First-principles data

At the DFT-r2SCAN level, Ir4LaCaAsP3 [Imm2, orthorhombic] (remark: doubtful: the cell and its end members may not have kept one structure) shows an energy of mixing from CaLaIr4P4 and CaLaIr4As4 in the P4/mmm structure of -17.61 meV/atom.